{"compound": "α-cristobalite SiO2", "system": "+3% uniaxial strain along [001]", "method": "BKS (force field)", "energy relative to the unstrained cell [meV/atom]": 1.575, "uniaxial stress, positive in tension [GPa]": 1.246}
{"compound": "ordered Mg0.5Zn0.5O", "space_group": "No. 160", "system": "-4.5% uniaxial strain along [11-20]", "method": "rigid-ion Morse (force field)", "energy relative to the unstrained cell [meV/atom]": 8.095, "uniaxial stress, positive in tension [GPa]": -5.125}